Computed values

- hydrogenated amorphous silicon carbonitride (SiCN:H) with 39% H (modelled as Si36N22C28H54), reaction Si-C + HBr → Si-Br + H-C of one molecule with one Si-C bond, at one 1.87 Å bond picked for a low product, with the attacked Si bonded to 1 H, 1 N and 2 C, and the leaving C to 4 Si at angles of 104°, 108° and 129° to the bond, at the transition state: r2SCAN+rVV10 (remark: the glass is a bond-switching model; the highest of 2 saddles) atoms-in-molecules (AIM) charge on the Si undergoing attack 2.80 e, Bader charge q(C) of the leaving atom -2.57 e, Bader charge of the bromine from the molecule -0.48 e, transferred-H Bader charge 0.24 e
- Si₂₈B₆P₄O₇₅ glass (a borophosphosilicate with Si, B and P in the atomic proportions 14:3:2), reaction Si-O + H2 → Si-H + H-O of one molecule with one Si-O bond, product state for one 1.61 Å Si–O bond chosen for a low-energy transition state, attacked Si bonded to 4 O, leaving O bonded to 2 Si with a bond angle of 149°: r2SCAN+rVV10 (remark: the glass is a bond-switching model) atoms-in-molecules (AIM) charge on the Si undergoing attack 3.11 e, Bader charge q(O) of the leaving atom -1.51 e, q_Bader(attacking H of the molecule) -0.63 e, transferred-H Bader charge 0.70 e
- amorphous Si4O5N2, reaction Si-O + H2O → Si-OH + H-O of one molecule with one Si-O bond, at one 1.67 Å bond picked for a low product, with the attacked Si bonded to 3 O and 1 N, and the leaving O to 2 Si at an angle of 91° to the bond, in the product: r2SCAN+rVV10 (remark: a learned potential made the glass) atoms-in-molecules (AIM) charge on the Si undergoing attack 3.23 e, Bader charge q(O) of the leaving atom -1.46 e, Bader charge of the oxygen from the molecule -1.46 e, transferred-H Bader charge 0.65 e
- OSG (SiCOH) with one methyl group per Si atom (modeled as Si₂₂C₂₂O₃₃H₆₆), reaction Si-O + HBr → Si-Br + H-O of one molecule with one Si-O bond, one representative Si–O–Si bridge (angle 130°, bond to be broken 1.63 Å), attacked Si linked to 3 O and 1 C, leaving O to 2 Si, molecule alongside but not yet reacted: r2SCAN+rVV10 (remark: the glass is a bond-switching model) atoms-in-molecules (AIM) charge on the Si undergoing attack 3.15 e, Bader charge q(O) of the leaving atom -1.62 e, Bader charge of the bromine from the molecule -0.26 e, transferred-H Bader charge 0.24 e
- amorphous SiOₓ with x = 1.75 (modelled as Si40O70), reaction Si-O + NH3 → Si-NH2 + H-O of one molecule with one Si-O bond, at one 1.63 Å bond picked for a low product, with the attacked Si bonded to 4 O, and the leaving O to 2 Si at an angle of 139° to the bond, at the transition state: r2SCAN+rVV10 (remark: the glass is a bond-switching model) atoms-in-molecules (AIM) charge on the Si undergoing attack 3.22 e, Bader charge q(O) of the leaving atom -1.54 e, Bader charge of the nitrogen from the molecule -1.52 e, transferred-H Bader charge 0.55 e
- amorphous SiOCN with 11 at.% H (Si₄₀O₄₀N₁₈C₁₀H₁₄ model), reaction Si-O + H2 → Si-H + H-O of one molecule with one Si-O bond, one representative Si–O–Si bridge (angle 120°, bond to be broken 1.62 Å), attacked Si linked to 3 O and 1 N, leaving O to 2 Si, molecule alongside but not yet reacted: r2SCAN+rVV10 (remark: the glass is a bond-switching model) atoms-in-molecules (AIM) charge on the Si undergoing attack 3.21 e, Bader charge q(O) of the leaving atom -1.64 e, q_Bader(attacking H of the molecule) -0.01 e, transferred-H Bader charge 0.02 e
- vitreous Si₂N₂O, reaction Si-O + H2 → Si-H + H-O of one molecule with one Si-O bond, one 1.63 Å bond screened for a low transition-state energy, first shell of attacked Si: 3 O and 1 N, of leaving O: 2 Si at 120° from the bond, results at the product geometry: r2SCAN+rVV10 (remark: a learned potential made the glass; the attacked bond doesn't fully break) atoms-in-molecules (AIM) charge on the Si undergoing attack 3.10 e, Bader charge q(O) of the leaving atom -1.56 e, q_Bader(attacking H of the molecule) -0.65 e, transferred-H Bader charge 0.68 e
- hydrogenated amorphous SiC with 42 atomic percent hydrogen (simulated as Si₄₀C₄₄H₆₀), reaction Si-C + H2O → Si-OH + H-C of one molecule with one Si-C bond, at one 1.92 Å bond picked for a low transition state, with the attacked Si bonded to 1 H and 3 C, and the leaving C to 4 Si at angles of 82°, 110° and 130° to the bond, in the product: r2SCAN+rVV10 (remark: the glass is a bond-switching model) atoms-in-molecules (AIM) charge on the Si undergoing attack 2.87 e, Bader charge q(C) of the leaving atom -2.07 e, Bader charge of the oxygen from the molecule -1.46 e, transferred-H Bader charge 0.07 e
- fluorosilicate glass (SiOF) with 7% F (modelled as Si36F8O68), reaction Si-F + HBr → Si-Br + HF of one molecule with one Si-F bond, at one 1.58 Å bond picked as typical, with the attacked Si bonded to F at 1.58, O at 1.60, O at 1.60 and O at 1.63 Å, and the leaving F to 1 Si, at the transition state: r2SCAN+rVV10 (remark: the glass is a bond-switching model) atoms-in-molecules (AIM) charge on the Si undergoing attack 3.18 e, Bader charge q(F) of the leaving atom -0.79 e, Bader charge of the bromine from the molecule -0.50 e, transferred-H Bader charge 0.56 e
- porous organosilicate glass (SiCOH) with two methyl groups to three Si (modelled as Si27C18O45H54), reaction Si-CH3 + NH3 → Si-NH2 + CH4 of one molecule with one Si-CH3 bond, at one 1.83 Å bond picked as typical, with the attacked Si bonded to 3 O and 1 C, and the leaving C to 3 H and 1 Si at angles of 110°, 110° and 112° to the bond, with the molecule beside it, before it reacts: r2SCAN+rVV10 (remark: the glass is a bond-switching model) atoms-in-molecules (AIM) charge on the Si undergoing attack 3.16 e, Bader charge q(C) of the leaving atom -0.79 e, Bader charge of the nitrogen from the molecule -1.20 e, transferred-H Bader charge 0.42 e
- OSG network (SiCOH) of composition Si₃₀C₁₀O₅₅H₃₀ with a third as many CH3 groups as silicon atoms, reaction Si-O + H2O → Si-OH + H-O of one molecule with one Si-O bond, at one 1.63 Å bond picked for a low product, with the attacked Si bonded to 3 O and 1 C, and the leaving O to 2 Si at an angle of 151° to the bond, in the product: r2SCAN+rVV10 (remark: the glass is a bond-switching model) atoms-in-molecules (AIM) charge on the Si undergoing attack 3.14 e, Bader charge q(O) of the leaving atom -1.49 e, Bader charge of the oxygen from the molecule -1.47 e, transferred-H Bader charge 0.67 e
- vitreous SiO₂, reaction Si-O + HF → Si-F + H-O of one molecule with one Si-O bond, at the top of the barrier, for one 1.63 Å bond picked for a low TS, first shell of attacked Si: 4 O, of leaving O: 2 Si, angle at that O: 125°: r2SCAN+rVV10 (remark: a learned potential made the glass) atoms-in-molecules (AIM) charge on the Si undergoing attack 3.26 e, Bader charge q(O) of the leaving atom -1.55 e, Bader charge of the fluorine from the molecule -0.79 e, transferred-H Bader charge 0.69 e
- carbon-bridged OSG (SiCOH) with bridging CH₂:O = 1:3 (model Si₃₂C₁₆O₄₈H₃₂), reaction Si-O + HBr → Si-Br + H-O of one molecule with one Si-O bond, at one 1.62 Å bond picked for a low product, with the attacked Si bonded to 4 O, and the leaving O to 2 Si at an angle of 131° to the bond, with the molecule beside it, before it reacts: r2SCAN+rVV10 (remark: the glass is a bond-switching model) atoms-in-molecules (AIM) charge on the Si undergoing attack 3.27 e, Bader charge q(O) of the leaving atom -1.64 e, Bader charge of the bromine from the molecule -0.18 e, transferred-H Bader charge 0.19 e
- a-SiN:H with 20 at.% H (Si₄₄N₆₂H₂₆ model), reaction Si-N + H2 → Si-H + H-N of one molecule with one Si-N bond, before the molecule approaches the Si of one SiN4 unit, at a typical 1.71 Å bond whose leaving N is shared by 3 Si at 117° and 126° to it: r2SCAN+rVV10 (remark: the glass is a bond-switching model) atoms-in-molecules (AIM) charge on the Si undergoing attack 3.10 e, Bader charge q(N) of the leaving atom -2.33 e
- amorphous Si₄₄O₆₆ cell representing SiOₓ at x = 1.5, reaction Si-Si + H2O → Si-OH + H-Si of one molecule with one Si-Si bond, at one 2.33 Å bond picked as typical, with the attacked Si bonded to 3 O and 1 Si, and the leaving Si to 1 O and 3 Si at angles of 104°, 108° and 114° to the bond, before the molecule comes: r2SCAN+rVV10 (remark: the glass is a bond-switching model) atoms-in-molecules (AIM) charge on the Si undergoing attack 2.25 e, Bader charge q(Si) of the leaving atom 1.04 e
- vitreous Hf₂Si₂O₅N₂, reaction Si-O + H2O → Si-OH + H-O of one molecule with one Si-O bond, in the reaction product of one representative 1.59 Å bond between the attacked Si, bound to 4 O, and the leaving O, bridging 1 Si and 1 Hf at 129°: r2SCAN+rVV10 (remark: a learned potential made the glass; other bonds change too; the attacked bond doesn't fully break) atoms-in-molecules (AIM) charge on the Si undergoing attack 3.25 e, Bader charge q(O) of the leaving atom -1.40 e, Bader charge of the oxygen from the molecule -1.45 e, transferred-H Bader charge 0.64 e